First-principles data

crystal  space group  system  functional  remark  γ_surf [J m⁻²]  measured
Pt2GeSi(010) surface  P2_1/m  5.5 Å thick film  PBEsol  -  1.5  -
SrPd2As2(100) surface  I4/mmm  8.7 Å thick film  SevenNet-0 (machine-learned potential)  -  0.5  -
CSi3(11-20) surface  P3m1  6.7 Å thick film  MEAM (force field)  -  1.9  -
TaNbRu2(110) surface  P4/mmm  8.7 Å thick film  PBE  -  2.4  -
TiGeSi(100) surface  C2/c  8.5 Å thick film  r2SCAN  -  1.6  -
NaNbO3(11-20) surface  R3c  5.5 Å thick film  PBE  doubtful: it includes the strain energy of another functional's geometry  0.7  -
beta-tin Si  I41/amd  (001) surface, 5.3 Å film  r2SCAN  doubtful: it includes the strain energy of another functional's geometry  0.7  Si (Fd-3m): surface energy 1.24 J/m²
rutile MgF2(101) surface  -  5.2 Å thick film  PBE  -  0.7  -
MgHfTiO5(001) surface  C2/m  10.1 Å thick film  PBEsol  -  1.8  -
delta′-NbN(11-20) surface  -  4.5 Å thick film  PET-OMat-S (machine-learned potential)  -  2.2  -
SrRh2Ge2  I4/mmm  (101) surface, 7.9 Å film  PET-OMat-S (machine-learned potential)  -  1.1  -
In2Ga2AlP5(11-20) surface  R3m  4.0 Å thick film  PBEsol  -  0.6  -